According to vdW-DF2, TiIr3O8 (space group P2/m) (+1% uniaxial strain along [001]) has an atomic volume of 12 Å³ per atom.